DFT results

[HSEsol] LuCuF2Cl2 (space group P4mm): computed bandgap energy = 2.42 eV